We ran HSE06 on UAuCu4 (F-43m) (+0.8% uniaxial strain along [001]) (remark: not the ground state) and found that its magnetic moment per atom is 0.3 μB per atom.